First-principles data

* amorphous In-Ga-Zn-O (In:Ga:Zn = 3:1:2), Ga atom (bonded to 4 O; 2.89 Å from the defect) at interstitial H (charge -1; as H on metal; nearest metals Zn at 1.7 Å, In at 2.0 Å, Ga at 2.9 Å, Zn at 2.9 Å and Zn at 3.2 Å): r2SCAN (remark: not checked against measurements; a learned potential made the glass; usually not the lowest form at this charge; without the cell's charged background, about 0.2 eV higher per unit of positive charge; with the core hole its sign may differ) ΔE_B(Ga 1s, initial state) with respect to the pristine-film Ga average -0.05 eV, initial-state Ga 1s core-level shift (CLS) from the same atom's binding energy in the pristine structure -0.01 eV
* amorphous In-Ga-Zn-O (In:Ga:Zn = 1:3:2), Ga atom (bonded to 4 O; to 6 O without the defect; 2.22 Å from the defect) at an O vacancy (charge 0; the missing O was bonded to 2 In, 1 Ga and 1 Zn; nearest metals In at 1.8 Å, In at 1.9 Å, Ga at 2.2 Å, Zn at 2.5 Å and Ga at 3.6 Å): r2SCAN (remark: not checked against measurements; a learned potential made the glass; with the core hole its sign may differ) ΔE_B(Ga 1s, initial state) with respect to the pristine-film Ga average -0.05 eV, initial-state Ga 1s core-level shift (CLS) from the same atom's binding energy in the pristine structure 0.40 eV
* amorphous In-Ga-Zn oxide (In:Ga:Zn = 2:1:1), Ga atom (neighbours O at 1.83, 1.88 and 1.89 Å; H at 1.71 Å; nearest metal Zn at 2.63 Å; 1.71 Å from the defect) at an O vacancy holding two H (charge +2; as one H on metal and a hydroxyl; the missing O was bonded to 1 In, 1 Ga and 1 Zn; nearest metals Ga at 1.8 Å, Zn at 2.1 Å, In at 2.1 Å, Ga at 3.0 Å and Zn at 3.6 Å): r2SCAN (remark: not checked against measurements; a learned potential made the glass; includes a lasting rearrangement of the glass; without the cell's charged background, about 0.2 eV higher per unit of positive charge; with the core hole its sign may differ) ΔE_B(Ga 1s, initial state) with respect to the pristine-film Ga average 0.66 eV, initial-state Ga 1s core-level shift (CLS) from the same atom's binding energy in the pristine structure 0.49 eV
* amorphous In-Ga-Zn oxide (In:Ga:Zn = 3:1:1), Ga atom (bonded to 4 O; to 5 O without the defect; 2.52 Å from the defect) at interstitial H (charge -1; as a hydroxyl; nearest metals Zn at 2.5 Å, Ga at 2.5 Å, Zn at 2.5 Å, In at 2.6 Å and In at 2.8 Å): r2SCAN (remark: not checked against measurements; a learned potential made the glass; it may ionize in a larger cell; metals trap two of the electrons, and in HSE06 such forms are almost never as stable as charge +1; includes a lasting rearrangement of the glass; without the cell's charged background, about 0.2 eV higher per unit of positive charge; with the core hole its sign may differ) ΔE_B(Ga 1s, initial state) with respect to the pristine-film Ga average 0.20 eV, initial-state Ga 1s core-level shift (CLS) from the same atom's binding energy in the pristine structure 0.14 eV
* amorphous In-Ga-Zn-O (In:Ga:Zn = 1:2:1), Ga atom (bonded to 5 O; 2.98 Å from the defect) at interstitial H (charge -1; as a hydroxyl; nearest metals Zn at 2.3 Å, Ga at 2.4 Å, Zn at 2.9 Å, In at 2.9 Å and Ga at 3.0 Å): r2SCAN (remark: not checked against measurements; a learned potential made the glass; metals trap two of the electrons, and in HSE06 such forms are almost never as stable as charge +1; includes a lasting rearrangement of the glass; without the cell's charged background, about 0.2 eV higher per unit of positive charge; with the core hole its sign may differ) ΔE_B(Ga 1s, initial state) with respect to the pristine-film Ga average -0.14 eV, initial-state Ga 1s core-level shift (CLS) from the same atom's binding energy in the pristine structure -0.20 eV
* low-density amorphous InGaZnO4 (5.24 g/cm³), Ga atom (bonded to 4 O; 3.70 Å from the defect) at an O vacancy holding one H (charge +1; as H on metal; the missing O was bonded to 2 Ga and 1 Zn; nearest metals Ga at 1.7 Å, Zn at 1.8 Å, Ga at 2.8 Å, Zn at 3.4 Å and Ga at 3.7 Å): r2SCAN (remark: not checked against measurements; a learned potential made the glass; the structure isn't a minimum in HSE06; includes a lasting rearrangement of the glass; without the cell's charged background, about 0.2 eV higher per unit of positive charge; with the core hole its sign may differ) ΔE_B(Ga 1s, initial state) with respect to the pristine-film Ga average -0.01 eV, initial-state Ga 1s core-level shift (CLS) from the same atom's binding energy in the pristine structure 0.06 eV
* amorphous Ga2O3, Ga atom (bonded to 5 O; 2.35 Å from the defect) at interstitial H (charge +1; as a hydroxyl; nearest metals Ga at 2.3 Å, Ga at 2.6 Å, Ga at 2.7 Å, Ga at 2.8 Å and Ga at 2.9 Å): r2SCAN (remark: not checked against measurements; a learned potential made the glass; includes a lasting rearrangement of the glass; without the cell's charged background, about 0.2 eV higher per unit of positive charge; with the core hole its sign may differ) ΔE_B(Ga 1s, initial state) with respect to the pristine-film Ga average 0.20 eV, initial-state Ga 1s core-level shift (CLS) from the same atom's binding energy in the pristine structure 0.09 eV
* amorphous In-Ga-Zn-O (In:Ga:Zn = 1:3:6), Ga atom (neighbours O at 1.80, 1.84 and 1.93 Å; H at 1.60 Å; nearest metal Zn at 2.95 Å; 1.6 Å from the defect) at interstitial H (charge -1; as H on metal; nearest metals Ga at 1.6 Å, Zn at 1.9 Å, Zn at 2.6 Å, Ga at 2.7 Å and Ga at 3.1 Å): r2SCAN (remark: not checked against measurements; a learned potential made the glass; usually not the lowest form at this charge; without the cell's charged background, about 0.2 eV higher per unit of positive charge; with the core hole its sign may differ) ΔE_B(Ga 1s, initial state) with respect to the pristine-film Ga average -0.06 eV, initial-state Ga 1s core-level shift (CLS) from the same atom's binding energy in the pristine structure -0.05 eV